First-principles data

According to rev-vdW-DF2, the reaction Si2Cl6* → 2 SiCl3* on Si-terminated TaSi2(10-12) precovered with 7.9 Cl per nm² (1.53 nm² cell) (remark: the barrier may be too high, as the path starts above the reactants' lowest state; the surface itself rearranges; counts from the reactant's rearranged layer; the top may be too high, as its layer is in a higher form than the reactant's; may include a further rebuilding of the surface; DFT didn't follow the whole path) has a Si–Si distance at the transition state (breaking bond) of 2.49 angstrom, a magnitude of the imaginary vibrational wavenumber at the saddle point, slab kept rigid of 1 cm⁻¹, a net Bader charge on the adsorbate in the activated complex of -0.48 e and a ΔZPE‡ (forward) of -0.03 eV.

At the rev-vdW-DF2 level, Si2H6* → 2 SiH3* over Si-terminated NbSi2(10-12) bearing 3.9 N(CH3)2 per nm² (1.53 nm² cell) (remark: the layer rearranges into a higher form than its reference, and a lower one may exist; an earlier saddle may be higher) shows a Si–Si distance at the transition state (breaking bond) of 3.36 angstrom, a magnitude of the imaginary vibrational wavenumber at the saddle point, slab kept rigid of 77 cm⁻¹, a net Bader charge on the adsorbate in the activated complex of -0.82 e and a ΔZPE‡ (forward) of 0.00 eV.